Hf2Mo (I4/mmm) was studied in r2SCAN meta-GGA, where its volume magnetization μ0M equals 0.11 T and its spin polarization P at the Fermi energy equals 13 %.

NaCoRhF6 (P312) was studied in r2SCAN+U, where its volume magnetization μ0M equals 0.30 T.

Zn2NiMn3O8 (C2/m) was studied in r2SCAN+U, where its volume magnetization μ0M equals 0.72 T.

Within r2SCAN+rVV10, KAmBr3 (Cmcm) is found to have a volume magnetization μ0M of 0.48 T.

Within r2SCAN+U, SrCu7F12 (Immm) is found to have a volume magnetization μ0M of 0.15 T and a spin polarization P at the Fermi energy of -100 %.

Ca6Sb2PS (P21/c) was studied in r2SCAN+rVV10, where its volume magnetization μ0M equals 0.040 T and its spin polarization P at the Fermi energy equals 94 %.

Within r2SCAN meta-GGA, Sc3Cu2Ga2 (Immm) is found to have a volume magnetization μ0M of 0.049 T and a spin polarization P at the Fermi energy of 24 %.

ScCo4Sn (F-43m) was studied in r2SCAN meta-GGA, where its volume magnetization μ0M equals 0.98 T and its spin polarization P at the Fermi energy equals -93 %.

Ba2CuZnCr2F14 (C2/c) was studied in r2SCAN+U, where its volume magnetization μ0M equals 0.22 T.

Within r2SCAN+U+rVV10, NaPb2MnCl8 (P2/m) is found to have a volume magnetization μ0M of 0.14 T and a spin polarization P at the Fermi energy of 94 %.

Within r2SCAN meta-GGA, YFe4Sb2 (P4_2/mnm) is found to have a volume magnetization μ0M of 0.99 T and a spin polarization P at the Fermi energy of -64 %.

Within r2SCAN meta-GGA, KCoAu3(CN)6 (P312) is found to have a volume magnetization μ0M of 0.11 T.

LiPuBr5 (C2/c) was studied in r2SCAN+U, where its volume magnetization μ0M equals 0.18 T.

Within r2SCAN meta-GGA, Li3Cr2TiSe6 (C2/m) is found to have a volume magnetization μ0M of 0.36 T.

BaEu(OH)2Cl2 (P3m1) was studied in r2SCAN meta-GGA, where its volume magnetization μ0M equals 0.51 T.

C12H38CuN16O12 (P-1) was studied in r2SCAN+rVV10, where its volume magnetization μ0M equals 0.018 T.

Hf3RuAl3Ge2 (P-62m) was studied in r2SCAN meta-GGA, where its volume magnetization μ0M equals 0.023 T and its spin polarization P at the Fermi energy equals 7 %.

Within r2SCAN+U, Na2Co2MnO6 (C2/m) is found to have a volume magnetization μ0M of 0.31 T.

Within r2SCAN+U+rVV10, CsNpVI6 (P312) is found to have a volume magnetization μ0M of 0.027 T.

Within r2SCAN meta-GGA, Na3PaNp3S8 (R-3m) is found to have a volume magnetization μ0M of 0.39 T.

Within r2SCAN meta-GGA, Na2CrPuSe4 (P2/m) is found to have a volume magnetization μ0M of 0.49 T and a spin polarization P at the Fermi energy of 100 %.

Fe2AuAl (I4/mmm) was studied in r2SCAN meta-GGA, where its volume magnetization μ0M equals 1.14 T and its spin polarization P at the Fermi energy equals -12 %.

Within r2SCAN+U, Li3CeBr6 (C2) is found to have a volume magnetization μ0M of 0.042 T.

Within r2SCAN+U+rVV10, HgCoCl4 (P-42c) is found to have a volume magnetization μ0M of 0.22 T.

Rh2CoAl (P4/mmm) was studied in r2SCAN meta-GGA, where its volume magnetization μ0M equals 0.70 T and its spin polarization P at the Fermi energy equals -72 %.

cubic CdMn7O12 was studied in r2SCAN+U, where its volume magnetization μ0M equals 1.56 T and its spin polarization P at the Fermi energy equals 100 %.

La2RuGe2 (C2/m) was studied in r2SCAN meta-GGA, where its volume magnetization μ0M equals 0.042 T and its spin polarization P at the Fermi energy equals 16 %.

Within r2SCAN+U, AcScPuO6 (P-31c) is found to have a volume magnetization μ0M of 0.17 T.

V3O3(PO4) (R3m) was studied in r2SCAN+U, where its volume magnetization μ0M equals 0.54 T.

Within r2SCAN meta-GGA, Ba2Nb15O32 (R-3) is found to have a volume magnetization μ0M of 0.018 T and a spin polarization P at the Fermi energy of 64 %.

Within r2SCAN+U, Ag2MnTeO6 (R3) is found to have a volume magnetization μ0M of 0.27 T.

LaPdO3 (R-3c) was studied in r2SCAN meta-GGA, where its volume magnetization μ0M equals 0.048 T and its spin polarization P at the Fermi energy equals -16 %.